{"compound": "organosilicate glass (SiCOH) with two methyl groups to three Si (modelled as Si27C18O45H54)", "system": "reaction Si-CH3 + HCl → Si-Cl + CH4 of one molecule with one Si-CH3 bond, at one 1.84 Å bond picked for a low transition state, with the attacked Si bonded to 3 O and 1 C, and the leaving C to 3 H and 1 Si at angles of 109°, 112° and 112° to the bond", "method": "r2SCAN+rVV10", "remark": "the glass is a bond-switching model", "zero-point correction to the energy of the molecule beside the bond before it reacts (relative to the free gas and the empty glass) [eV]": 0.06, "zero-point correction to the transition-state energy (relative to the free gas and the empty glass) [eV]": 0.07, "zero-point correction to the reaction energy (from the free gas and the empty glass, with the by-product removed to the gas) [eV]": 0.08}
{"compound": "Si28B6P4O75 glass (a borophosphosilicate with Si, B and P in the atomic proportions 14:3:2)", "system": "reaction P-O + H2 → P-H + H-O of one molecule with one P-O bond, at one P–O–Si linkage of 163° chosen for a low-energy product, scissile bond 1.57 Å, 4 O around the attacked P, 1 P and 1 Si around the leaving O", "method": "r2SCAN+rVV10", "remark": "the glass is a bond-switching model", "zero-point correction to the energy of the molecule beside the bond before it reacts (relative to the free gas and the empty glass) [eV]": 0.07, "zero-point correction to the reaction energy (from the free gas and the empty glass) [eV]": 0.28}